DFT results

- Al2Ga2TeSeS2 in #8: HLE16 calculated band gap 2.1 eV
- chalcopyrite cadmium tin diphosphide in #122, bismuth atom occupying a phosphorus lattice site (BiP), sublattice concentration 1/16: HSE06 lattice constant a 5.984 Å, lattice constant c 11.67 Å, mean distance from the doped site to its 4 nearest neighbours 2.817 Å, change in volume per atom 2.443 %
- Sr3Au2Sn in #123, (101) face, thickness t = 10.8 Å: r2SCAN mean distance to the nearest neighbour 3.219 Å, distance between the film's outermost nuclei 9.332 Å, shortest distance between two atoms 3.099 Å
- Na4TlI5 in Immm, (010) surface, 9.9 Å film: HSE06 mean distance to the nearest neighbour 3.233 Å, distance between the film's outermost nuclei 7.019 Å, shortest distance between two atoms 3.136 Å
- CoPbO6At in P312, neutral O vacancy, 27-atom cell: r²SCAN+rVV10 (remark: doubtful: the cell isn't fully relaxed) calculated widest gap near the Fermi level 0.620 eV, calculated gap between filled and empty levels 0.163 eV
- YHfNi2Al4 in #38, neutral aluminum on the hafnium site (AlHf), cell size N_atoms = 32: HSE12 density of states within about 0.4 eV of the Fermi level 0.236 states/eV per atom
- HfTi4C2N3 in #160, tin atom occupying a titanium lattice site (SnTi) (site 3 of 4), sublattice concentration 1/16: HISS density of states within about 0.4 eV of the Fermi level 0.251 states/eV per atom
- Ba2Al3 in #2, tin atom occupying an aluminum lattice site (SnAl) (site 1 of 2), sublattice concentration 1/18: r²SCAN+SOC density of states within about 0.4 eV of the Fermi level 0.547 states/eV per atom